DFT-PBE run on orthorhombic gallium aluminum arsenide Ga3AlAs4 in Amm2, #38, Bi dopant on an As site (Bi_As) (next to 4 Ga), 1 in 16 finished: lattice constant a = 4.096 Å, b = 8.182 Å, c = 11.55 Å, mean dopant–neighbour distance over the 4 closest atoms = 2.682 Å, volumetric strain based on volume per atom = 2.182 %